Simulation summary

Task: estimate the HSE06 result for La_{Zr} (4-fold site) in Zr₃GeO₈ in I4̄2m, tetragonal (1 of 6 replaced) (remark: doubtful: it includes the strain energy of another functional's geometry).
Answer: substitution energy 3.9 eV